Computed values

Task: estimate the HSE result for LaPdSi in P2_13.
Answer: Poisson's ratio ν_H in the Hill approximation 0.364

Task: estimate the r2SCAN+D3(BJ) result for InS in C2/m (remark: doubtful).
Answer: Poisson's ratio ν_H in the Hill approximation 0.270

Q: What does HSE give for ZrAuGa in F-43m?
A: The Poisson's ratio ν_H in the Hill approximation is 0.305, the v_L (polycrystal) is 4.618 km s⁻¹, the v_t (polycrystal) is 2.446 km s⁻¹ and the elastic-constant Debye temperature T_D is 297.8 K.

Task: estimate the GGA-PBEsol result for SrAu4In in F-43m.
Answer: Poisson's ratio ν_H in the Hill approximation 0.404

Task: estimate the r²SCAN result for zincblende MnSe in F-43m.
Answer: Poisson's ratio ν_H in the Hill approximation 0.384, v_L (polycrystal) 4.203 km s⁻¹, v_t (polycrystal) 1.827 km s⁻¹ and elastic-constant Debye temperature T_D 207.5 K
Measurements on MnSe (cubic, Fm-3m) find a Debye temperature of 360 K.

Task: estimate the GGA-PBEsol result for NbIr3 in R-3m.
Answer: Poisson's ratio ν_H in the Hill approximation 0.230, v_L (polycrystal) 5.846 km s⁻¹, v_t (polycrystal) 3.461 km s⁻¹ and elastic-constant Debye temperature T_D 466.7 K

Q: What does PET-MAD-S 1.6 (machine-learned potential) give for PdTl2Br6 in Fm-3m?
A: The Poisson's ratio ν_H in the Hill approximation is 0.292, the v_L (polycrystal) is 2.212 km s⁻¹, the v_t (polycrystal) is 1.198 km s⁻¹ and the elastic-constant Debye temperature T_D is 127.8 K.

Q: What does r²SCAN give for β-PtAl?
A: The Poisson's ratio ν_H in the Hill approximation is 0.415.

Q: What does GGA-PBEsol give for Au6Cu in I4/mmm?
A: The Poisson's ratio ν_H in the Hill approximation is 0.421, the v_L (polycrystal) is 3.425 km s⁻¹, the v_t (polycrystal) is 1.267 km s⁻¹ and the elastic-constant Debye temperature T_D is 169.2 K.

Task: estimate the GGA-PBEsol result for K2SCl6 in Fm-3m.
Answer: Poisson's ratio ν_H in the Hill approximation 0.269, v_L (polycrystal) 3.422 km s⁻¹, v_t (polycrystal) 1.924 km s⁻¹ and elastic-constant Debye temperature T_D 218.2 K

Q: What does r²SCAN give for Ti3VIn2 in Amm2 (remark: doubtful)?
A: The Poisson's ratio ν_H in the Hill approximation is 0.343, the v_L (polycrystal) is 4.869 km s⁻¹, the v_t (polycrystal) is 2.380 km s⁻¹ and the elastic-constant Debye temperature T_D is 303.1 K.

Task: estimate the r²SCAN result for Sr2NiSbO6 in Fm-3m.
Answer: Poisson's ratio ν_H in the Hill approximation 0.248, v_L (polycrystal) 6.964 km s⁻¹, v_t (polycrystal) 4.031 km s⁻¹ and elastic-constant Debye temperature T_D 581.8 K

Q: What does r²SCAN give for Sr3AlO in Pm-3m?
A: The Poisson's ratio ν_H in the Hill approximation is 0.279, the v_L (polycrystal) is 4.465 km s⁻¹, the v_t (polycrystal) is 2.471 km s⁻¹ and the elastic-constant Debye temperature T_D is 270.9 K.

Q: What does GGA-PBEsol give for NbNi5 in F-43m?
A: The Poisson's ratio ν_H in the Hill approximation is 0.291.

Task: estimate the r²SCAN result for ordered Zr0.5Ti0.5NbMn4 in P3m1.
Answer: Poisson's ratio ν_H in the Hill approximation 0.414, v_L (polycrystal) 6.089 km s⁻¹, v_t (polycrystal) 2.335 km s⁻¹ and elastic-constant Debye temperature T_D 334.8 K

Q: What does r2SCAN+D3(BJ) give for GaS in C2/m (remark: doubtful)?
A: The Poisson's ratio ν_H in the Hill approximation is 0.237.

Task: estimate the HSE result for Ca2RuAlO6 in Fm-3m (remark: not the ground state).
Answer: Poisson's ratio ν_H in the Hill approximation 0.259, v_L (polycrystal) 8.568 km s⁻¹, v_t (polycrystal) 4.883 km s⁻¹ and elastic-constant Debye temperature T_D 731.2 K

Q: What does BEEF-vdW give for PtSe in Fm-3m?
A: The Poisson's ratio ν_H in the Hill approximation is 0.379, the v_L (polycrystal) is 3.618 km s⁻¹, the v_t (polycrystal) is 1.595 km s⁻¹ and the elastic-constant Debye temperature T_D is 201.0 K.

Q: What does GGA-PBEsol give for Cs2LiFeCl6 in Fm-3m (remark: not the ground state)?
A: The Poisson's ratio ν_H in the Hill approximation is 0.272, the v_L (polycrystal) is 3.465 km s⁻¹, the v_t (polycrystal) is 1.940 km s⁻¹ and the elastic-constant Debye temperature T_D is 219.9 K.

Q: What does GGA-PBEsol give for MoNi5 in F-43m?
A: The Poisson's ratio ν_H in the Hill approximation is 0.296.

Q: What does r²SCAN give for Mn2V2Cr3Ru in Pmmm (remark: doubtful)?
A: The Poisson's ratio ν_H in the Hill approximation is 0.260, the v_L (polycrystal) is 5.919 km s⁻¹, the v_t (polycrystal) is 3.373 km s⁻¹ and the elastic-constant Debye temperature T_D is 471.2 K.

Q: What does HSE give for Sc3ZnO in Pm-3m?
A: The Poisson's ratio ν_H in the Hill approximation is 0.187, the v_L (polycrystal) is 7.109 km s⁻¹, the v_t (polycrystal) is 4.411 km s⁻¹ and the elastic-constant Debye temperature T_D is 568.7 K.

Task: estimate the r²SCAN result for Pd10CdNi in C2/m.
Answer: Poisson's ratio ν_H in the Hill approximation 0.359, v_L (polycrystal) 4.610 km s⁻¹, v_t (polycrystal) 2.160 km s⁻¹ and elastic-constant Debye temperature T_D 293.6 K

Task: estimate the HSE result for La3SmN4 in Pm-3m.
Answer: Poisson's ratio ν_H in the Hill approximation 0.223, v_L (polycrystal) 5.441 km s⁻¹, v_t (polycrystal) 3.248 km s⁻¹ and elastic-constant Debye temperature T_D 408.8 K